First-principles data

Compound; Space group; System; Theory; Remark; Result
NbNi2Al; Fm-3m; (110) surface, 4.2 Å film; DFT-PBEsol; -; density of states N(E) averaged over approximately E_F ± 0.2 eV 0.789 states/eV per atom
hexagonal close-packed nickel; -; (0001) surface plane, 16.1 Å slab; DFT-PBEsol; -; "density of states N(E) averaged over approximately E_F ± 0.2 eV 1.976 states/eV per atom; spin polarisation of the electronic states near the Fermi level -83.26 %; maximum site-projected spin moment 0.715 μB"
α-MoSi2; I4/mmm; -; DFT (LDA); -; density of states N(E) averaged over approximately E_F ± 0.2 eV 0.088 states/eV per atom
WMo2; Cmmm; (010) surface, 19.8 Å film; DFT (LDA); -; density of states N(E) averaged over approximately E_F ± 0.2 eV 0.668 states/eV per atom
MoCrN2; P63/mmc; (10-10) surface plane, 4.8 Å slab; DFT-PBE; doubtful; density of states N(E) averaged over approximately E_F ± 0.2 eV 0.624 states/eV per atom
GaAgCa2; Amm2; (010) surface plane, 6.1 Å slab; DFT-PBEsol; -; density of states N(E) averaged over approximately E_F ± 0.2 eV 0.805 states/eV per atom
Co2FeSi6; P-3m1; (10-10) surface plane, 6.5 Å slab; DFT-PBE; doubtful; density of states N(E) averaged over approximately E_F ± 0.2 eV 0.533 states/eV per atom
CrTiH; Amm2; -; DFT-PBEsol; -; "density of states N(E) averaged over approximately E_F ± 0.2 eV 0.769 states/eV per atom; Fermi velocity averaged over the Fermi surface 3.470 10⁵ m/s; Hill shear modulus 73.35 GPa; VRH-averaged elastic modulus E 193.7 GPa; Hill-averaged Poisson ratio 0.320; longitudinal acoustic velocity (polycrystalline average) 6.955 km s⁻¹"
Ti2CN; Pmmn; -; DFT-PBEsol; -; density of states N(E) averaged over approximately E_F ± 0.2 eV 0.286 states/eV per atom
L12 FePd3; -; -; DFT-PBEsol; doubtful; density of states N(E) averaged over approximately E_F ± 0.2 eV 0.945 states/eV per atom
CuAl; P4/mmm; (110) surface plane, 11.8 Å slab; DFT-PBE; -; density of states N(E) averaged over approximately E_F ± 0.2 eV 0.335 states/eV per atom
AgAu4; Immm; (001) surface plane, 7.4 Å slab; DFT-PBE; -; density of states N(E) averaged over approximately E_F ± 0.2 eV 0.291 states/eV per atom
O'3-sodium nickel dioxide; -; (100) surface plane, 7.5 Å slab; optB88-vdW; -; density of states N(E) averaged over approximately E_F ± 0.2 eV 0.322 states/eV per atom
NbTiO4; I-4m2; -; DFT-PBEsol; -; "density of states N(E) averaged over approximately E_F ± 0.2 eV 0.584 states/eV per atom; spin polarisation of the electronic states near the Fermi level 53.35 %; maximum site-projected spin moment 0.296 μB"
RuNi; -; (100) film, about 8 Å thick ({111} on the underlying cubic axes), with Cu for the outermost Ni; revPBE; -; density of states N(E) averaged over approximately E_F ± 0.2 eV 1.076 states/eV per atom
NiVSi; F-43m; (110) surface plane, 5.7 Å slab; DFT-PBE; doubtful; "density of states N(E) averaged over approximately E_F ± 0.2 eV 0.549 states/eV per atom; spin polarisation of the electronic states near the Fermi level -5.17 %"
AuGe2; Fm-3m; (311) surface plane, 5.6 Å slab; DFT (LDA); -; density of states N(E) averaged over approximately E_F ± 0.2 eV 0.413 states/eV per atom
hcp strontium; P63/mmc; (10-10) surface plane, 3.6 Å slab; r2SCAN+D4; -; density of states N(E) averaged over approximately E_F ± 0.2 eV 1.540 states/eV per atom
Hf2TiN3; Immm; -; DFT-PBEsol; -; density of states N(E) averaged over approximately E_F ± 0.2 eV 0.370 states/eV per atom
Pd2GeSi; Pmn21; (100) surface plane, 3.5 Å slab; DFT-PBE; -; density of states N(E) averaged over approximately E_F ± 0.2 eV 0.416 states/eV per atom
SnSb; I-4m2; (100) surface, 12.1 Å film; DFT-PBE; -; density of states N(E) averaged over approximately E_F ± 0.2 eV 0.461 states/eV per atom
ZrHf2Lu; P-6m2; -; DFT-PBEsol; -; "density of states N(E) averaged over approximately E_F ± 0.2 eV 0.873 states/eV per atom; Fermi velocity averaged over the Fermi surface 2.775 10⁵ m/s; Hill shear modulus 52.48 GPa; VRH-averaged elastic modulus E 132.1 GPa; second-order elastic constant C11 164.5 GPa; second-order elastic constant C12 53.69 GPa"
Fe3Ge; Pm-3m; (111) surface plane, 6.3 Å slab; DFT-PBE; doubtful; "density of states N(E) averaged over approximately E_F ± 0.2 eV 0.648 states/eV per atom; spin polarisation of the electronic states near the Fermi level -47.84 %"
AlAgLi2; F-43m; -; PBE+D4; -; "density of states N(E) averaged over approximately E_F ± 0.2 eV 0.321 states/eV per atom; Fermi velocity averaged over the Fermi surface 9.978 10⁵ m/s"
titanium(IV) carbide; P63/mmc; (10-10) surface plane, 12.4 Å slab; DFT (LDA); -; density of states N(E) averaged over approximately E_F ± 0.2 eV 0.145 states/eV per atom
LaIn3; Pm-3m; (111) surface, 5.4 Å film; DFT-PBEsol; -; density of states N(E) averaged over approximately E_F ± 0.2 eV 0.528 states/eV per atom
Ni2Fe; P2/m; (001) surface plane, 18.1 Å slab; DFT-r2SCAN; -; "density of states N(E) averaged over approximately E_F ± 0.2 eV 0.799 states/eV per atom; spin polarisation of the electronic states near the Fermi level -64.88 %; maximum site-projected spin moment 3.100 μB"
RuO2; I41/amd; (110) surface, 6.7 Å film; DFT-PBEsol; -; density of states N(E) averaged over approximately E_F ± 0.2 eV 0.899 states/eV per atom
ZrHf4N5; Immm; (010) surface plane, 4.5 Å slab; DFT-PBEsol; -; density of states N(E) averaged over approximately E_F ± 0.2 eV 0.448 states/eV per atom
tantalum monoboride; Cmcm; (001) surface plane, 7.9 Å slab; WC; -; density of states N(E) averaged over approximately E_F ± 0.2 eV 0.255 states/eV per atom
Sn4Ni3; C2/m; (110) surface plane, 11.4 Å slab; DFT (LDA); -; density of states N(E) averaged over approximately E_F ± 0.2 eV 0.625 states/eV per atom
RuTiO4; Cmmm; (010) surface plane, 10.0 Å slab; DFT-PBE; -; "density of states N(E) averaged over approximately E_F ± 0.2 eV 0.480 states/eV per atom; spin polarisation of the electronic states near the Fermi level -21.22 %; maximum site-projected spin moment 0.846 μB"